Simulation summary

Measurements on undoped GeO2 (rutile, P42/mnm) find a band gap of 4.68 eV. Calculations on a Se atom occupying a Ge lattice site (Se<sub>Ge</sub>) in rutile GeO<sub>2</sub> (doped with 12.5% selenium) with HSE06 hybrid DFT yield a theoretical widest gap in the density of states around E<sub>F</sub> of 2.851 eV and a theoretical gap between the highest occupied and lowest unoccupied levels of 2.851 eV.
With r2SCAN meta-GGA, we obtain for a P atom occupying a N lattice site (P<sub>N</sub>) in Th<sub>2</sub>NBiO (I-4m2, no. 119) (substitution level 1/5) a theoretical widest gap in the density of states around E<sub>F</sub> of 0.660 eV and a theoretical gap between the highest occupied and lowest unoccupied levels of 0.660 eV.
With HSE06 hybrid DFT, we obtain for Sn substituting for In (site 2 of 2) in In3Ga2AlSb6 (P-4m2) (1 in 6) a theoretical widest gap in the density of states around E<sub>F</sub> of 0.318 eV and a theoretical gap between the highest occupied and lowest unoccupied levels of 0.000 eV.
With HSE06 hybrid DFT, we obtain for a vanadium atom occupying a Te lattice site in Sc<sub>2</sub>MnTeO<sub>8</sub> (Cmmm, no. 65) (substitution level 1/4) a theoretical widest gap in the density of states around E<sub>F</sub> of 1.626 eV and a largest atomic spin magnetic moment of 2.998 Bohr magnetons.